Calculated properties

- two-atom system of uncharged O and Ge in free space, head-on impact, CM-frame energies, lowest electronic state obtained: scalar-relativistic LDA (remark: not checked against measurements) minimum internuclear distance at a collision energy of 1 eV 1.211 Å, minimum internuclear distance at a collision energy of 3 eV 1.184 Å, minimum internuclear distance at a collision energy of 10 eV 1.113 Å, minimum internuclear distance at a collision energy of 30 eV 0.993 Å, minimum internuclear distance at a collision energy of 100 eV 0.799 Å, minimum internuclear distance at a collision energy of 300 eV 0.588 Å
- an isolated pair of neutral P and Kr atoms, lowest electronic state found, head-on collision, by centre-of-mass energy: scalar-relativistic r²SCAN (remark: not checked against measurements) minimum internuclear distance at a collision energy of 1 eV 2.545 Å, minimum internuclear distance at a collision energy of 3 eV 1.996 Å, minimum internuclear distance at a collision energy of 10 eV 1.619 Å, minimum internuclear distance at a collision energy of 30 eV 1.337 Å, minimum internuclear distance at a collision energy of 100 eV 1.033 Å, minimum internuclear distance at a collision energy of 300 eV 0.750 Å